Simulation summary

Compound, Space group, Method, Remark, "E_mix (ref. InGa₄As₄Sb and InGa₄N₄Sb, both Cm) [meV atom⁻¹]"
monoclinic Ga₄InAs₂N₂Sb, "Cm, No. 8", HSE06 hybrid DFT, doubtful: it includes the strain energy of another functional's geometry, 79.17